First-principles data

Cu5 Sc1 Y4 (1 1 0) (P4/mmm, no. 123), 7.2 Å film
functional: MACE-MPA-0 (machine-learned potential)
surface energy: 1.0 J/m²